Simulation summary

According to PW91, melonite (nickel ditelluride) has a density of states within about 0.4 eV of the Fermi level of 0.540 states/eV per atom.
At the DFT (PBEsol) level, the (0001) surface of dhcp Al in P63/mmc (11.8 Å film) shows a calculated band gap of 0.00 eV. As measured, bulk Al (Fm-3m) has a band gap of 0 eV (a metal, no gap).
According to GLLB-SC, monoclinic Mg$_3$CdH$_2$F$_6$ in #12 has an electron effective mass of 1.69 m_e.
At the DFT (PBE) level, a (111)-oriented silicon surface (15.8 Å film, hydrogen-capped) shows an electron affinity of 3.84 eV.
According to DFT (r2SCAN), a neutral missing silicon atom in A15 trivanadium silicide in #223 (32-atom cell, Si-rich) (remark: doubtful: it includes the strain energy of another functional's geometry) has a formation energy of 5.24 eV.
At the DFT (PBEsol) level, the (100) surface of orthorhombic MgSiN2 in Pna21 (5.3 Å film) shows an electron affinity of 2.49 eV.
At the DFT (PBEsol) level, a (110)-oriented orthorhombic sodium triselenide surface in #36 (11.6 Å film) shows a surface energy of 0.22 J/m2.
According to DFT (PBE), orthorhombic Cd$_3$SSe$_2$ in #44 has a calculated smallest direct gap of 0.595 eV.
At the PBEsol+D3(BJ) level, an aluminum atom occupying a silicon lattice site in cubic Si$_4$GeC$_3$ in #215 (1 in 16) (remark: doubtful: it includes the strain energy of another functional's geometry) shows a substitution energy of 0.51 eV.
At the DFT (r2SCAN) level, a gallium atom occupying a germanium lattice site in rhombohedral GeSi$_9$ in #160 (1 in 4) shows a lattice constant a of 3.858 Å, a lattice constant c of 47.41 Å, a mean distance from the doped site to its 4 nearest neighbours of 2.387 Å and a change in volume per atom of 0.087 %.
At the DFT (r2SCAN) level, a neutral S vacancy defect (VS) (site 1 of 2) in a sheet of Ga4 S2 Se1 Te1 (32-site supercell, all Δμ = 0 relative to the elemental phases) shows a formation energy of 3.57 eV.
At the PET-OMat-S (machine-learned potential) level, monoclinic TaNbAs$_2$Sb$_2$ in #8 shows a bulk modulus of 105 GPa.